Simulation summary

Compound & Method & Remark & Result \\
\hline
dissociation step *Ir(CO)$_2$ → *Ir(CO) + *CO on the (211) facet of Ir & harmonic transition-state theory on rev-vdW-DF2 & this method missed its lab check on barriers & log10 of the forward rate constant in s⁻¹ at 200 °C 12.1; log10 of the forward rate constant in s⁻¹ at 300 °C 12.2; log10 of the forward rate constant in s⁻¹ at 400 °C 12.3; log10(k$_{rev}$/s⁻¹) at 300 °C, per site at unit coverages 8.9 \\
*CH$_2$CHC → *CHCHC + *H over Mo(321) & harmonic transition-state theory on RPBE//rev-vdW-DF2 & - & log10 of the forward rate constant in s⁻¹ at 200 °C 7.7; log10 of the forward rate constant in s⁻¹ at 300 °C 8.6; log10 of the forward rate constant in s⁻¹ at 400 °C 9.3; log10(k$_{rev}$/s⁻¹) at 300 °C, per site at unit coverages 4.1 \\
*SiH$_2$Cl → *SiH$_2$ + *Cl over Ru(0001) & harmonic transition-state theory on RPBE//rev-vdW-DF2 & - & log10 of the forward rate constant in s⁻¹ at 200 °C 7.0; log10 of the forward rate constant in s⁻¹ at 300 °C 8.0; log10 of the forward rate constant in s⁻¹ at 400 °C 8.6; log10(k$_{rev}$/s⁻¹) at 300 °C, per site at unit coverages 6.6 \\
H loss from cyclo[CCHCHCHCHCH]* to the surface, giving cyclo[CCCHCHCHCH]* + H*, on Rh(211) & harmonic transition-state theory on RPBE//rev-vdW-DF2 & - & log10 of the forward rate constant in s⁻¹ at 200 °C 6.0; log10 of the forward rate constant in s⁻¹ at 300 °C 7.3; log10 of the forward rate constant in s⁻¹ at 400 °C 8.1; log10(k$_{rev}$/s⁻¹) at 300 °C, per site at unit coverages 6.4 \\
the reaction cyclo[CH2CH2CH2CH2CH2CH2]* → cyclo[CH2CH2CH2CH2CH2CH]* + H* on Al-terminated γ-TiAl(110) & harmonic transition-state theory on r²SCAN+rVV10//rev-vdW-DF2 & the same calculation in rev-vdW-DF2 missed its lab check on barriers; the slab's lower magnetic state isn't used & log10 of the forward rate constant in s⁻¹ at 200 °C -2.2; log10 of the forward rate constant in s⁻¹ at 300 °C 0.3; log10 of the forward rate constant in s⁻¹ at 400 °C 2.1; log₁₀ of the surface reaction probability per collision from the gas phase at 300 °C -11.8 \\